DFT results

Calculations on P8SeS3 (space group Cm) with PET-MAD-S 1.6+D3(BJ) (machine-learned potential) yield an E_f of -0.07 eV/atom.

Calculations on RbClF (space group I4/mmm) with LDA yield an E_f of -2.06 eV/atom.

With PBEsol, we obtain for AlNb₂B₆ (space group P6/mmm) an E_f of -0.52 eV/atom.

With r2SCAN+D4, we obtain for barium gallate (space group Fd3̄m) an E_f of -2.12 eV/atom.

Calculations on Zr₃TiSe₈ (space group R3̄m) with r2SCAN+D3(BJ) yield an E_f of -1.48 eV/atom.

Calculations on YScIn₂N₄ (space group P4̄2m) with r²SCAN yield an E_f of -0.91 eV/atom.

With r²SCAN, we obtain for Zr2MnCo6Sn3 (space group Immm) an E_f of -0.30 eV/atom.

Calculations on LaYIr₄ (space group F4̄3m) with vdW-DF-cx (remark: doubtful: it includes the strain energy of another functional's geometry) yield an E_f of -0.75 eV/atom.

Calculations on L12 NbCo₃ (space group Pm3̄m) with N12 yield an E_f of -0.22 eV/atom. Experimentally, NbCo3 (phase not stated) has a formation enthalpy of -0.153 eV/atom (298 K).

Calculations on PtSi₂ (space group Cmce) with PET-OMat-S (machine-learned potential) yield an E_f of -0.37 eV/atom.

Calculations on wurtzite CdO (space group P63mc) with PBEsol yield an E_f of -1.02 eV/atom. Measurements on CdO (NaCl structure, Fm-3m) find a formation enthalpy of -61 kcal/mol.

Calculations on FeCo2In2Ga2 (space group Fmmm) with PBEsol (remark: doubtful) yield an E_f of -0.01 eV/atom.

With PET-OMAD-S+D3(BJ) (machine-learned potential), we obtain for Ga₆P₂As₃Sb (space group Pmm2) an E_f of -0.26 eV/atom.

Calculations on Hg3Mg3ZnSe7 (space group R3) with PBEsol yield an E_f of -0.69 eV/atom.

With OFR2, we obtain for Ni₅Ag (space group P4/mmm) an E_f of 0.13 eV/atom.

Calculations on LiAgSc₂Se₃Te (space group P1) with LDA (remark: doubtful: it includes the strain energy of another functional's geometry) yield an E_f of -1.04 eV/atom.

With r2SCAN+SOC, we obtain for La₂PdCuGe₂ (space group P6̄m2) an E_f of -0.88 eV/atom.

Calculations on MgAgInGa (space group Cm) with r²SCAN yield an E_f of -0.09 eV/atom.

With r²SCAN, we obtain for Ti₃Se₂S₄ (space group C2/m) (remark: doubtful: it includes the strain energy of another functional's geometry) an E_f of -1.45 eV/atom.

With SevenNet-0 (machine-learned potential), we obtain for Sn₃SbO₄F₃ (space group R3) an E_f of -1.68 eV/atom.

With TM, we obtain for SrAuSi (space group I4̄m2) an E_f of -0.55 eV/atom.

Calculations on NbNi2In (space group Fm-3m) with PBEsol yield an E_f of -0.21 eV/atom.

With PBEsol, we obtain for MgBe₂Se₃ (space group Cc) an E_f of -0.90 eV/atom.

Calculations on inverse Heusler Mn₂FeGa (space group F4̄3m) with MACE-MPA-0 (machine-learned potential) yield an E_f of -0.06 eV/atom.

With PBEsol, we obtain for Hf₃AuCu₂ (space group P4/mmm) an E_f of -0.22 eV/atom.

Calculations on CuInSb (space group P3m1) with HSE06 (remark: doubtful: it includes the strain energy of another functional's geometry) yield an E_f of 0.07 eV/atom.

Calculations on Mo₂Pt₃Ag₃ (space group Amm2) with BLYP (remark: doubtful: it includes the strain energy of another functional's geometry) yield an E_f of 0.27 eV/atom.

With MACE-MPA-0 (machine-learned potential), we obtain for SnZrSiGeO7 (space group P1) an E_f of -2.49 eV/atom.

Calculations on MgHgTe2 (space group P3m1) with HSE06 yield an E_f of -0.66 eV/atom.

With HSE06, we obtain for Mg₂SiGePSb₃ (space group P1) an E_f of -0.19 eV/atom.

With RPA@r2SCAN, we obtain for Ca2In2O5 (space group I-42m) an E_f of -2.30 eV/atom.

With WC, we obtain for Ta₂Nb₂Au (space group C2/m) (remark: doubtful: it includes the strain energy of another functional's geometry) an E_f of -0.03 eV/atom.